- InRhBr6 (space group C2): HSE06+D3 lattice constant a 6.590 Å, lattice constant b 11.39 Å, lattice constant c 6.705 Å, density 4.848 g/cm³, mean distance to the nearest neighbour 2.505 Å, β of the conventional cell 108.4 °
- tetragonal ytterbium oxybromide (YbOBr) (space group P4/nmm), I-on-Br substitution (I_{Br}), 1 of 8 replaced: r2SCAN+D3(BJ) lattice constant a 3.747 Å, mean distance from the doped site to its 17 nearest neighbours 3.641 Å, change in volume per atom 2.941 %
- hexagonal Ti4NiGaN2 (space group P-6m2): r²SCAN lattice constant a 2.967 Å, lattice constant c 12.95 Å
- orthorhombic AgInHfS4 (space group Imma), Ge-on-In substitution (Ge_{In}), 1 of 4 replaced: r²SCAN lattice constant a 7.486 Å, lattice constant b 7.584 Å, lattice constant c 10.96 Å, mean distance from the doped site to its 6 nearest neighbours 2.545 Å, change in volume per atom -1.227 %
- orthorhombic MgCd3Te4 (space group Pmm2), Mn-on-Cd substitution (Mn_{Cd}) (site 1 of 2), 1 of 12 replaced: r²SCAN lattice constant a 4.614 Å, lattice constant b 9.222 Å, lattice constant c 6.513 Å, mean distance from the doped site to its 4 nearest neighbours 2.747 Å, change in volume per atom -0.642 %
- rhombohedral Sc4RuZnGa2 (space group R-3m), Ir-on-Ru substitution (Ir_{Ru}), 1 of 4 replaced: r²SCAN lattice constant a 4.664 Å, lattice constant c 22.80 Å, mean distance from the doped site to its 8 nearest neighbours 2.821 Å, change in volume per atom 0.141 %
- orthorhombic Pd7Au3Zn2 (space group Fmmm), Ga-on-Zn substitution (Ga_{Zn}), 1 of 6 replaced: r²SCAN lattice constant a 5.705 Å, lattice constant b 7.470 Å, lattice constant c 17.28 Å, mean distance from the doped site to its 12 nearest neighbours 2.779 Å, change in volume per atom 0.206 %
- orthorhombic Mg2Cd2ZnS5 (space group Imm2), Cl-on-S substitution (Cl_{S}) (site 5 of 5), 1 of 15 replaced: r²SCAN lattice constant a 4.028 Å, lattice constant b 4.042 Å, lattice constant c 28.89 Å, mean distance from the doped site to its 4 nearest neighbours 2.683 Å, change in volume per atom 2.014 %
- tetragonal Ca4MgGa3 (space group P4/mmm): r²SCAN lattice constant a 5.223 Å, lattice constant c 7.475 Å
- orthorhombic BaScCuSe3 (space group Cmcm), Br-on-Se substitution (Br_{Se}) (4-fold site), 1 of 18 replaced: r²SCAN lattice constant a 4.065 Å, lattice constant b 14.00 Å, lattice constant c 10.27 Å, mean distance from the doped site to its 4 nearest neighbours 2.849 Å, change in volume per atom 0.860 %
- SrTe2 (space group I4/mcm): r²SCAN lattice constant a 7.066 Å, lattice constant c 8.468 Å
- SrWF5 (space group C2/c): r²SCAN lattice constant a 9.344 Å, lattice constant b 6.770 Å, lattice constant c 8.032 Å
- Sr2Cu (space group I4/mmm): r²SCAN lattice constant a 3.856 Å, lattice constant c 14.16 Å, density 3.766 g/cm³, mean distance to the nearest neighbour 3.274 Å, shortest distance between two atoms 3.274 Å
- orthorhombic CaCu2O3 (space group Pmmn), Sc-on-Ca substitution (Sc_{Ca}), 1 of 8 replaced: r²SCAN lattice constant a 4.150 Å, lattice constant b 9.852 Å, lattice constant c 3.528 Å, mean distance from the doped site to its 6 nearest neighbours 2.147 Å, change in volume per atom -1.534 %
- tetragonal Ca4Pd2N (space group I4/mmm), P-on-N substitution (P_{N}), 1 of 5 replaced: r²SCAN lattice constant a 4.844 Å, lattice constant c 14.60 Å, mean distance from the doped site to its 6 nearest neighbours 2.667 Å, change in volume per atom 4.945 %
- tetragonal Cu2SiTe4 (space group P-42m), Pd-on-Cu substitution (Pd_{Cu}), 1 of 8 replaced: r²SCAN lattice constant a 5.972 Å, lattice constant c 5.477 Å, mean distance from the doped site to its 4 nearest neighbours 2.592 Å, change in volume per atom 0.785 %
- monoclinic Ca6S5 (space group C2/m): r²SCAN lattice constant a 6.955 Å, lattice constant b 12.05 Å, lattice constant c 6.956 Å
- orthorhombic Y7Pt2Se2 (space group Imm2): r²SCAN lattice constant a 3.914 Å, lattice constant b 15.27 Å, lattice constant c 9.427 Å, density 6.898 g/cm³, mean distance to the nearest neighbour 2.922 Å, shortest distance between two atoms 2.861 Å
- RuCo2Cu (space group P4/mmm), Ag substituting for Cu, 1 in 8: GGA-PBEsol lattice constant a 3.661 Å, lattice constant c 3.508 Å, mean distance from the doped site to its 12 nearest neighbours 2.606 Å, change in volume per atom 1.423 %
- Ca2Pd3Si (space group R-3m), Ga substituting for Si, 1 in 4: r²SCAN lattice constant a 5.607 Å, lattice constant c 12.11 Å, mean distance from the doped site to its 6 nearest neighbours 2.636 Å, change in volume per atom 0.752 %
- trigonal PdSnF6 (space group P-31c), Bi-on-Pd substitution (Bi_{Pd}), 25% Bi-doped: r²SCAN lattice constant a 5.224 Å, lattice constant c 10.00 Å, mean distance from the doped site to its 6 nearest neighbours 2.276 Å, change in volume per atom 6.267 %
- tetragonal MgMoPt6 (space group P4/mmm): r²SCAN lattice constant a 3.932 Å, lattice constant c 7.872 Å
- monoclinic Mg2HgZn3S6 (space group Cm): r²SCAN lattice constant a 14.59 Å, lattice constant b 3.923 Å, lattice constant c 9.390 Å
- trigonal Zr2SnPtSe8 (space group P3m1), P-on-Se substitution (P_{Se}) (site 3 of 8), 1 of 32 replaced: r2SCAN+D3(BJ) lattice constant a 3.777 Å, lattice constant c 23.56 Å, mean distance from the doped site to its 3 nearest neighbours 2.545 Å, change in volume per atom -1.433 %
- Be3CdS4 (space group P-43m): HSE lattice constant a 5.126 Å, density 3.301 g/cm³, mean distance to the nearest neighbour 2.192 Å, mean distance from Cd to its 4 nearest neighbours 2.436 Å
- orthorhombic AgCuNiSn (space group Ama2), Pd-on-Cu substitution (Pd_{Cu}), 1 of 8 replaced: r²SCAN lattice constant a 4.353 Å, lattice constant b 8.903 Å, lattice constant c 6.255 Å, mean distance from the doped site to its 11 nearest neighbours 2.778 Å, change in volume per atom 0.641 %
- tetragonal Mg12InSn3 (space group P4/mmm): r²SCAN lattice constant a 4.458 Å, lattice constant c 17.83 Å
- WSe6ICl6 (space group P-1), P substituting for Se (site 3 of 3), 1 in 12: r2SCAN+D3(BJ) lattice constant a 6.786 Å, lattice constant b 7.393 Å, lattice constant c 8.043 Å, mean distance from the doped site to its 2 nearest neighbours 2.259 Å, change in volume per atom 1.858 %
- NbMo4Pt2Cu (space group P-4m2), Ag substituting for Cu, 1 in 4: r²SCAN lattice constant a 4.952 Å, lattice constant c 5.056 Å, mean distance from the doped site to its 14 nearest neighbours 2.906 Å, change in volume per atom 0.882 %
- monoclinic Nb3WS8 (space group Cm), Sc-on-Nb substitution (Sc_{Nb}) (site 2 of 3), 1 of 9 replaced: rVV10 lattice constant a 5.804 Å, lattice constant b 3.351 Å, lattice constant c 24.47 Å, mean distance from the doped site to its 6 nearest neighbours 2.572 Å, change in volume per atom 0.981 %
- Cu2Al2S3Te (space group C2), Sb substituting for Te, 1 in 4: r²SCAN lattice constant a 12.04 Å, lattice constant b 5.487 Å, lattice constant c 5.488 Å, mean distance from the doped site to its 4 nearest neighbours 2.557 Å, change in volume per atom 0.245 %
- GaAlNSb (space group Cc): HSE lattice constant a 7.503 Å, lattice constant b 7.495 Å, lattice constant c 6.256 Å, density 5.420 g/cm³, mean distance to the nearest neighbour 2.129 Å, β of the conventional cell 125.9 °